Computed values

B on Al's site next to Mg on Al's site in wurtzite AlN (P63mc) (charge +1, spin 1, about Cs symmetry, nucleus: Al with 4 N at 1.86 to 1.90 Å, 1.9 Å from the atom with the most spin, mean of 2 alike) was studied in DD-PBE0 on HSE06 geometries, where its ²⁷Al quadrupolar coupling constant equals 4.08 MHz and its N↑ − N↓ in the atom's Voronoi cell equals 0.003 electrons.
An ordered monolayer of the thiol C2H6S (R-SH → RS* + ½ H2, R = ethyl) on bare Al(111) (4.84 molecules per nm², 1 per cell) was studied in rev-vdW-DF2 (remark: this kind of calculation missed its lab check; such changes were mostly too negative; a thicker slab binds a little more weakly), where its work function change upon coating equals -0.94 eV.
Palladium replacing bismuth in tellurobismuthite (dibismuth tritelluride) was studied in r2SCAN+rVV10 (remark: the spin is unsure), where its number of unpaired electrons (q = +1) equals 0.0, its number of unpaired electrons (q = 0) equals 1, its number of unpaired electrons (q = -3) equals 0.0 and its Pd local moment for q = 0 (PAW sphere) equals 0.29 μ_B.
Within LDA on r2SCAN+rVV10 geometries, a slab of Pca2_1 Hf0.5Zr0.5O2(001) in contact on both sides with the Si face of short-circuited CoSi2(001) electrodes (8 cation planes thick, ordered alloy, fluorite-type CoSi2 strained to fit the film, abrupt single-domain model, polarization counted from cubic fluorite, with 1/2 O removed and 1/2 N added for each outermost cation at its top interface, polarized toward the top interface) (remark: not checked against measurements; the electrode is strained by up to 5.1%) is found to have an n-type Schottky barrier shift at the top interface with respect to the stoichiometric case of 0.49 eV.
Within PBEsol at r2SCAN's lattice, N on As's site next to Si on As's site in zinc-blende GaAs (F-43m) (charge -1, Cs symmetry, local vibrational mode: the 2nd highest of 6) is found to have a harmonic mode frequency ω (64-site supercell, Brillouin zone sampled at one point) of 435 1/cm.
The etch step (*O)3Si(OH) + HF(g) → (*O)2SiF(OH) + *OH (HF breaking the Si-O back bond, with a neighbouring group of the surface as the proton's relay) on amorphous SiO2 with an OH coverage of 4.1 nm⁻² (starting geometry around one Si atom: Si-O bonds of 1.60, 1.63, 1.64 and 1.64 Å, in a cell of 1.45 nm²) was studied in r2SCAN+rVV10 (remark: this method missed its lab check on barriers; a higher saddle may lie on the way; a lower path may exist; one patch of a glass that a learned potential made; one site of one small amorphous model; the saddle covers only a later part of the step; the saddle covers only part of the step; the surface is metastable, as it has a lower form), where its activation barrier in the reverse direction equals 1.60 eV.
Within LDA, (Sr, Hf)-codoped AlN in the rocksalt structure (8.33% and 8.33% of cation sites, respectively) (fully relaxed, single Al40Sr4Hf4N48 SQS) (remark: the same calculation in r2SCAN+rVV10 missed its lab check) is found to have a total energy relative to the wurtzite structure of 278.0 meV per formula unit.
Within ωB97X-D3(BJ), the gas-phase reaction PtH(CH3)(COD) + BH3 → PtH2(COD) + BH2CH3 (cod: 1,5-cyclooctadiene) is found to have a length of the first reactant's platinum–carbon bond undergoing reaction of 2.06 angstrom, a Mayer bond order of the reacting Pt-C bond in the first reactant of 0.91, a first reactant's Hirshfeld charge on platinum of 0.27 e, a R_B–H (reacting bond in reactant 2) of 1.20 angstrom, a Mayer bond order of the second reactant's reacting boron–hydrogen bond of 0.98 and a Hirshfeld charge of the boron atom in the second reactant of 0.18 e.
gaseous Al(CH3S)(CH3)2 was studied in ωB97X-D3(BJ), where its dipole moment μ equals 1.82 D.
A Zn atom (bonded to 4 O; 3.65 Å from the defect) at an O vacancy holding one H (charge +1; as H on metal; the missing O was bonded to 1 In and 2 Zn; nearest metals Zn at 1.8 Å, In at 2.0 Å, Zn at 2.6 Å, Zn at 3.4 Å and Zn at 3.4 Å) in a-InGaZnO (In:Ga:Zn = 2:1:3) was studied in LAK on r2SCAN geometries (remark: such values missed their lab check; a learned potential made the glass), where its QCC C_Q for Zn-67 equals -23.3 MHz.
Within r2SCAN ΔSCF on r2SCAN+rVV10 geometries, a surface Zr atom (bonded to 6 O, and to N of the adsorbate; 1.2 Å below the adsorbate-free surface's top heavy atom) beside the adsorbed product of the step O-Zr(C5H5)(NMe2)2* → O-Zr(C5H5)(NMeCH2)* + HNMe2 (earlier: ZrCp(NMe2)3 binds at O-H and loses NMe2 as HNMe2) on hydroxylated (-111) surface of monoclinic ZrO2 with 4.5 bridging OH groups per nm² (θ = 0.75 nm⁻²) (remark: its lab check passed, but had no case like this; its calibration, in a metal, may not carry over; the product may have lower forms; less sure, as electrons probably drifted into a level that the hole pulls down; less sure for a transition metal in a compound) is found to have a Zr 3d5/2 binding energy (referenced to the vacuum level of the adsorbate-free surface, calibrated to one measured line) of 186.13 eV.
a dangling bond of Si3≡Si• type near the Si(001)/Al2O3 interface (0.5 Å into the Si from interface 2, the lower (001) face of Si against Al2O3, total charge 0, reaction: among the atoms of Si-Cl + H2O, a step that breaks Si-Cl, Al-O and O-H and forms Si-O, Al-Cl and O-H) was studied in r2SCAN+rVV10 (remark: one path at one site in one model; the products have a lower arrangement; not checked against measurements), where its ΔE of the final state (reference: passivated site alone at q = 0 and free H2O) equals -0.65 eV.